First-principles data

[DFT-r2SCAN] LaNiIn in P-62m: density ρ = 7.74 g cm⁻³, energy above the convex hull of competing phases = 41 meV per atom, E_coh = 4.16 eV atom⁻¹, total DOS at the Fermi energy = 0.94 per eV per atom
[DFT-HSE06] RuAsP in P21/c: theoretical Eg^dir = 1.64 eV, theoretical energy gap including spin-orbit interaction = 1.01 eV [observed: RuAsP (phase not stated): optical gap 0.8 eV (298 K, approximate, sintered powder, diffuse reflectance)]